First-principles data

formula, symmetry, method, result
RuSm2Ge2, C2/m, DFT (r2SCAN), compression modulus 94 GPa
NiAg2Na2Cl6, C2/m, r2SCAN+U+rVV10, b-axis electron effective mass 12 m_0; electron effective mass at 2° from [101] 34 m_0